Computed values

Q: What does RPBE//r²SCAN+rVV10 give for the reaction GaMe3 → GaMe2* + Me* (dissociative adsorption) on clean monoclinic ZrO2(-111) (1.33 nm² cell) (remark: not checked against measurements)?
A: The reactant E_ad (negative for exothermic adsorption) is 0.19 eV and the relative energy of the product (non-interacting reactants taken as zero) is 0.29 eV.

Q: What does LAK on r²SCAN geometries give for a Ga atom (bonded to 5 O; 3.11 Å from the defect) at an O vacancy (charge +2; the missing O was bonded to 1 In and 2 Ga; nearest metals Ga at 2.4 Å, Ga at 2.6 Å, In at 2.6 Å, In at 3.0 Å and Ga at 3.1 Å) in amorphous In-Ga mixed oxide with a molar In-to-Ga ratio of 1:5 (remark: such values missed their lab check; a learned potential made the glass; includes a lasting rearrangement of the glass)?
A: The ⁷¹Ga quadrupole coupling constant (C_Q) is -12.8 MHz.

Task: estimate the r2SCAN result for B on C's site next to P on Si's site in 3C-SiC in F-43m (3C polytype, charge 0, C3v symmetry, atom: the defect's B, with 1 P and 3 Si as neighbours).
Answer: on-site force constant along the stiffest axis (all other atoms fixed) 27.0 eV/Å², self-force constant along the middle principal axis with the rest of the lattice frozen 25.2 eV/Å² and on-site force constant along the softest direction (all other atoms fixed) 25.1 eV/Å²

Q: What does PBEsol give for diffusion of the interstitial H along the (112)[1-10] symmetric tilt grain boundary in θ-CuAl2 (remark: not checked against measurements)?
A: The migration barrier along [1-10] is 0.59 eV, the migration barrier along [11-1] is 0.52 eV, the lowest-direction migration energy relative to bulk is 0.52 eV and the migration barrier in the easiest direction minus the bulk's, plus the segregation energy is 0.43 eV.

Q: What does r²SCAN+rVV10 give for wurtzite GaN alloyed with Ca and Sn at 12.5% and 12.5% of the cation sites, respectively (stress-free, one quasi-random Ga36Ca6Sn6N48 cell, uniform polarization reversal through the layered hexagonal structure) (remark: this method missed its lab check; real films switch at far lower fields)?
A: The E_c,int from the path's maximum slope, forward direction is 31.7 MV/cm and the intrinsic coercive field from max. dE/dP along the path, backward switching is 31.1 MV/cm.

Q: What does HSE06 give for gallium-site silver in GaN (charge +1, spin 3/2, about C3v symmetry)?
A: The net unpaired spin on all silver atoms combined is 0.54 electrons, the net unpaired spin on all gallium atoms combined is -0.02 electrons and the net unpaired spin on all nitrogen atoms combined is 2.48 electrons.

Q: What does r2SCAN give for cleavage along a (10-10) plane doped with Ge at Al sites in AlN in P6_3mc (wurtzite structure, 1.62 Ge per nm² or 1 per 4 primitive cells of the plane, neutral cell, cut between atomic planes 1.79 Å apart, with Al and N outermost on both sides)?
A: The unrelaxed cleavage energy at full separation is 5.270 J/m^2.

Q: What does PBEsol give for randomly placed Sn atoms on Ir sites in Ir in Fm-3m (2.9 per 100 lattice sites)?
A: The density of states at the Fermi level is 0.88 states/(eV atom).

Task: estimate the HSE06 on r²SCAN geometries result for an In atom (bonded to 5 O; 3.41 Å from the defect) at interstitial H (charge +1; as a hydroxyl; nearest metals In at 2.5 Å, Ga at 2.5 Å, In at 2.6 Å, In at 2.7 Å and Zn at 2.8 Å) in amorphous 3:1:2 indium-gallium-zinc oxide (remark: such values missed their lab check, which had only other elements; a learned potential made the glass).
Answer: ¹¹⁵In nuclear quadrupole coupling constant (C_Q) 218 MHz

Task: estimate the PBEsol result for Zr-site-substituted BaZrO3 in the perovskite structure (1 Ce per 8 f.u.) (stress-free, space group R-3, pseudocubic axes a ≤ b ≤ c) (remark: not checked against measurements).
Answer: a 4.202 Å, b-axis length 4.202 Å, unit cell parameter c 4.202 Å, formula-unit volume 74.21 Å3, mean interoctahedral B–X–B bond angle 167.6 ° and largest departure of a unit-cell angle from 90° 0.2 °

Task: estimate the HISS result for a missing arsenic atom near the interface of In0.5Ga0.5As coherently grown on InP(001) (3.7 Å into the In0.5Ga0.5As from interface 1, at a site bonded to 2 Ga + 2 In) (remark: one site in one model; a metastable level in HSE06; the same calculation in HSE06 missed its lab check).
Answer: thermodynamic charge transition level ε(+3/+2) referenced to the In0.5Ga0.5As valence band maximum 0.23 eV

Q: What does HSE06 on r²SCAN geometries give for ZnSe (F-43m) with Al on 6.25% of the Zn sites (1.4×10²¹ cm⁻³) (periodic array of neutral dopants, at the undoped r2SCAN lattice, no spin-orbit coupling) (remark: this method missed its lab check; the sampled k-points may miss some valleys)?
A: The Fermi energy referenced to the VBM is 3.727 eV, the increase in the optical absorption threshold energy is 1.499 eV, the optical effective mass of the conduction electrons is 0.393 m₀ and the ω_p (unscreened) is 2.20 eV.